{"formula": "gaseous BeMe2⁺", "case": "doublet, cation of: dimethylberyllium", "xc": "ωB97X-D3(BJ)", "net Hirshfeld charge on the Be atom [e]": 0.59, "least positive Hirshfeld charge on one methyl ligand [e]": 0.02, "highest Hirshfeld charge on any one methyl ligand [e]": 0.39, "Hirshfeld spin on Be": 0.16, "Hirshfeld spin population per methyl ligand (minimum value)": 0.14, "maximum Hirshfeld α − β electron population of any one Me ligand": 0.70}
{"formula": "gaseous Be(OH)⁺", "case": "singlet, cation of: hydroxoberyllium", "xc": "ωB97X-D3(BJ)", "net Hirshfeld charge on the Be atom [e]": 1.06, "net Hirshfeld charge of the hydroxide ligand [e]": -0.06}